First-principles data

Task: estimate the HSE06 result for Sc3Hf2AlRh6 (Immm).
Answer: density of states within about 0.4 eV of the Fermi level 0.431 states/eV per atom and highest zone-centre vibration of the computed cell 290.7 cm⁻¹

Task: estimate the BEEF-vdW result for Sc3Co6AlIn2 (C2/m).
Answer: density of states within about 0.4 eV of the Fermi level 0.544 states/eV per atom

Q: What does PBEsol give for LaScPt2Zn (F222)?
A: The density of states within about 0.4 eV of the Fermi level is 0.685 states/eV per atom.

Task: estimate the HSE06 result for ordered YCo2Si0.5Ge0.5As (Amm2).
Answer: density of states within about 0.4 eV of the Fermi level 0.318 states/eV per atom, spin polarisation near the Fermi level -8.10 %, largest spin moment on one atom 1.078 μB and energy of mixing from YCo2SiAs and YCo2GeAs in the I4mm structure 23.95 meV/atom

Q: What does r²SCAN give for IrRhPt10 (I4/mmm) (+3% isotropic strain within the (001) plane)?
A: The density of states within about 0.4 eV of the Fermi level is 1.442 states/eV per atom, the energy relative to the unstrained cell is 21.69 meV/atom and the mean in-plane stress, positive in tension is 6.704 GPa.

Task: estimate the LDA result for Au5Sn (P-1).
Answer: density of states within about 0.4 eV of the Fermi level 0.329 states/eV per atom

Task: estimate the optB86b-vdW result for Zr2VMo3N6 (P312).
Answer: density of states within about 0.4 eV of the Fermi level 0.362 states/eV per atom

Q: What does r2SCAN+rVV10 give for ordered Sn0.75Ge0.25Te (P3m1)?
A: The density of states within about 0.4 eV of the Fermi level is 0.121 states/eV per atom, the highest zone-centre vibration of the computed cell is 185.9 cm⁻¹ and the energy of mixing from GeTe and SnTe in the P3m1 structure is 5.581 meV/atom.

Q: What does optB88-vdW give for Al3NPSb (Cm)?
A: The density of states within about 0.4 eV of the Fermi level is 0.136 states/eV per atom.

Task: estimate the PBEsol result for SrRu2GaAs (I4mm) (remark: doubtful: it relaxed to a cell whose proportions differ from the given one's by over 8%).
Answer: density of states within about 0.4 eV of the Fermi level 0.507 states/eV per atom and highest zone-centre vibration of the computed cell 284.7 cm⁻¹

Q: What does r²SCAN give for PbGe3 (C2/m)?
A: The density of states within about 0.4 eV of the Fermi level is 0.128 states/eV per atom and the highest zone-centre vibration of the computed cell is 269.4 cm⁻¹.

Q: What does LDA give for Y2Sc2As3S (Cmmm)?
A: The density of states within about 0.4 eV of the Fermi level is 0.277 states/eV per atom.

Task: estimate the rVV10 result for Nb10CoRh (C2/m).
Answer: density of states within about 0.4 eV of the Fermi level 0.918 states/eV per atom

Task: estimate the r²SCAN result for Nb2CrMn3 (P4/mmm).
Answer: density of states within about 0.4 eV of the Fermi level 0.935 states/eV per atom and highest zone-centre vibration of the computed cell 308.3 cm⁻¹

Task: estimate the LDA result for Sc3RhZn2 (P4/mmm).
Answer: density of states within about 0.4 eV of the Fermi level 0.745 states/eV per atom

Q: What does TPSS give for NbSn3S8 (P-3m1)?
A: The density of states within about 0.4 eV of the Fermi level is 0.293 states/eV per atom.